α-cristobalite SiO2(101) with 4.9 single silanols per nm², C atom (in a molecule with no bond to the surface; bonded to H and 2 C; one of 2 alike) of intact adsorbed Pd(acac)2, coverage 0.61 per nm² by r2SCAN on r2SCAN+rVV10 geometries -> ground-state partial charge on C from Bader analysis 0.10 e, QTAIM charge of C in the presence of the core hole, including the hole's charge -1.26 e, ΔN_Bader of the adsorbate (core-hole state minus ground state, overestimates charge transfer) 0.07, max–min spread in initial-state C 1s chemical shifts among like atoms 0.20 eV
hydroxylated monoclinic ZrO2(-111), with 4.5 bridging OH per nm², C atom (in C16H41HfN4; bonded to 2 H, N and C; one of 8 alike) of reacted Hf(NEt2)4 (turned into C16H41HfN4 (with H from the slab, on O)), coverage 0.56 per nm² by r2SCAN on r2SCAN+rVV10 geometries (remark: other products may be lower) -> ground-state partial charge on C from Bader analysis 0.39 e, QTAIM charge of C in the presence of the core hole, including the hole's charge -0.74 e, ΔN_Bader of the adsorbate (core-hole state minus ground state, overestimates charge transfer) 0.07, max–min spread in initial-state C 1s chemical shifts among like atoms 0.77 eV
pristine monoclinic HfO2(001), C atom (bonded to 3 H and N; one of 8 alike) of intact adsorbed Hf(NMe2)4, surface coverage 0.95 nm⁻² by r2SCAN on r2SCAN+rVV10 geometries (remark: the surface is metastable, as it has a lower form; partly dissociated, with a bond stretched by over 18%; includes a rearrangement of the slab) -> ground-state partial charge on C from Bader analysis 0.29 e, QTAIM charge of C in the presence of the core hole, including the hole's charge -0.81 e, ΔN_Bader of the adsorbate (core-hole state minus ground state, overestimates charge transfer) 0.15, max–min spread in initial-state C 1s chemical shifts among like atoms 0.47 eV
α-Al2O3 (0001) (hydroxylated, bridging OH: 15.3 nm⁻²), C atom (bonded to 3 H and N; one of 3 alike) of intact adsorbed AlH3(NMe3), surface coverage 0.73 nm⁻² by r2SCAN on r2SCAN+rVV10 geometries -> ground-state partial charge on C from Bader analysis 0.28 e, QTAIM charge of C in the presence of the core hole, including the hole's charge -0.79 e, ΔN_Bader of the adsorbate (core-hole state minus ground state, overestimates charge transfer) 0.08
4H-silicon carbide, (O(i)–Be(Si)) defect complex, 4H polytype, charge -2, on the Si site with 4 C at 1.89 to 1.90 Å, atom: C with 1 O at 1.43 Å and 3 Si at 1.82 to 1.86 Å, 1.4 Å from the defect by r2SCAN -> ground-state q_Bader(C) -1.56 e, shift in the QTAIM atomic charge of C from its value in the defect-free crystal 1.17 e